Task: estimate the ωB97X-D3(BJ) result for the transition state of the gas-phase oxidative addition Ir(acac)(CO)2 + NH3 → IrH(acac)(NH2)(CO)2 (singlet path; acac: acetylacetonate).
Answer: breaking N–H bond length 1.47 angstrom, Mayer bond order (MBO) of the N–H bond being broken 0.33, Ir···N separation in the nascent bond 2.05 angstrom, Mayer bond order of the developing iridium–nitrogen bond 0.68, Ir···H separation in the nascent bond 1.64 angstrom and Mayer bond order of the developing iridium–hydrogen bond 0.63

Task: estimate the ωB97X-D3(BJ) result for the transition state of the gas-phase oxidative addition Rh(EtCp)(CO) + NH3 → RhH(EtCp)(NH2)(CO) (S = 0 pathway).
Answer: breaking N–H bond length 1.53 angstrom, Mayer bond order (MBO) of the N–H bond being broken 0.39, Rh···N separation in the nascent bond 2.08 angstrom, Mayer bond order of the developing rhodium–nitrogen bond 0.57, Rh···H separation in the nascent bond 1.57 angstrom and Mayer bond order of the developing rhodium–hydrogen bond 0.58

Q: What does ωB97X-D3(BJ) give for the transition state of the gas-phase oxidative addition RhCl3 + NH3 → RhH(NH2)Cl3 (triplet path)?
A: The breaking N–H bond length is 1.67 angstrom, the Mayer bond order (MBO) of the N–H bond being broken is 0.24, the Rh···N separation in the nascent bond is 1.94 angstrom, the Mayer bond order of the developing rhodium–nitrogen bond is 0.82, the Rh···H separation in the nascent bond is 1.55 angstrom and the Mayer bond order of the developing rhodium–hydrogen bond is 0.71.

Task: estimate the ωB97X-D3(BJ) result for the gas-phase oxidative addition Rh(acac) + NH3 → RhH(acac)(NH2) (acac: acetylacetonate).
Answer: length of the nitrogen–hydrogen bond that reacts in the second reactant 1.01 angstrom, N–H Mayer bond order in the second reactant (reacting bond) 1.00 and q_Hirshfeld(N) in reactant 2 -0.33 e

Task: estimate the ωB97X-D3(BJ) result for gaseous NHBr (name: bromohydridonitrogen).
Answer: N–H interatomic distance 1.028 angstrom, N–Br interatomic distance 1.817 angstrom and θ(Br–N–H) 103 deg

Q: What does ωB97X-D3(BJ) give for the gas-phase oxidative addition Rh(acac)(cod) + NH3 → RhH(acac)(NH2)(cod) (acac: acetylacetonate, cod: 1,5-cyclooctadiene) (remark: a species has a lower, rearranged form)?
A: The distance in the product between the formerly bonded N and H atoms is 2.39 angstrom, the N–H Mayer bond order in the product (broken bond) is 0.03, the length of the newly formed Rh–N bond in the product is 2.01 angstrom, the MBO(Rh–N) for the new bond in the product is 0.95, the length of the newly formed Rh–H bond in the product is 1.52 angstrom and the MBO(Rh–H) for the new bond in the product is 0.85.

Task: estimate the ωB97X-D3(BJ) result for the oxidative addition reaction MoBr4 + NH3 → MoH(NH2)Br4 in the gas phase.
Answer: distance in the product between the formerly bonded N and H atoms 3.12 angstrom, N–H Mayer bond order in the product (broken bond) 0.00, length of the newly formed Mo–N bond in the product 1.86 angstrom, MBO(Mo–N) for the new bond in the product 1.47, length of the newly formed Mo–H bond in the product 1.65 angstrom and MBO(Mo–H) for the new bond in the product 0.70

Task: estimate the ωB97X-D3(BJ) result for the entrance-channel complex of the gas-phase CuI + NH3 → CuH(NH2)I oxidative addition (spin multiplicity 1).
Answer: nitrogen–hydrogen distance for the bond that the reaction cleaves 1.02 angstrom, Mayer bond order of the N–H bond broken in the reaction 0.97, r_Cu–N (bond formed during the reaction) 1.97 angstrom, bond order (Mayer) of the Cu–N bond formed on going from reactants to products 0.49, r_Cu–H (bond formed during the reaction) 2.53 angstrom and bond order (Mayer) of the Cu–H bond formed on going from reactants to products 0.00

Task: estimate the ωB97X-D3(BJ) result for the transition state of the gas-phase oxidative addition Ru(cymene) + NH3 → RuH(cymene)(NH2) (singlet path; cymene: p-cymene).
Answer: breaking N–H bond length 1.33 angstrom, Mayer bond order (MBO) of the N–H bond being broken 0.48, Ru···N separation in the nascent bond 2.05 angstrom, Mayer bond order of the developing ruthenium–nitrogen bond 0.47, Ru···H separation in the nascent bond 1.67 angstrom and Mayer bond order of the developing ruthenium–hydrogen bond 0.54

Task: estimate the ωB97X-D3(BJ) result for the reactant complex of the gas-phase oxidative addition Ir(hfac)(CO) + NH3 → IrH(hfac)(NH2)(CO) (singlet; hfac: hexafluoroacetylacetonate).
Answer: nitrogen–hydrogen distance for the bond that the reaction cleaves 1.02 angstrom, Mayer bond order of the N–H bond broken in the reaction 0.96, r_Ir–N (bond formed during the reaction) 2.08 angstrom, bond order (Mayer) of the Ir–N bond formed on going from reactants to products 0.65, r_Ir–H (bond formed during the reaction) 2.57 angstrom and bond order (Mayer) of the Ir–H bond formed on going from reactants to products 0.00

Q: What does ωB97X-D3(BJ) give for the reactant complex of the gas-phase oxidative addition CoCp(CO) + NH3 → CoH(NH2)Cp(CO) (triplet)?
A: The nitrogen–hydrogen distance for the bond that the reaction cleaves is 1.01 angstrom, the Mayer bond order of the N–H bond broken in the reaction is 0.98, the r_Co–N (bond formed during the reaction) is 2.20 angstrom, the bond order (Mayer) of the Co–N bond formed on going from reactants to products is 0.28, the r_Co–H (bond formed during the reaction) is 2.67 angstrom and the bond order (Mayer) of the Co–H bond formed on going from reactants to products is 0.00.

Q: What does ωB97X-D3(BJ) give for the transition state of the gas-phase oxidative addition Rh(CH2CHCH2)(CO)2 + NH3 → RhH(CH2CHCH2)(NH2)(CO)2 (singlet path)?
A: The breaking N–H bond length is 1.61 angstrom, the Mayer bond order (MBO) of the N–H bond being broken is 0.37, the Rh···N separation in the nascent bond is 2.11 angstrom, the Mayer bond order of the developing rhodium–nitrogen bond is 0.60, the Rh···H separation in the nascent bond is 1.57 angstrom and the Mayer bond order of the developing rhodium–hydrogen bond is 0.61.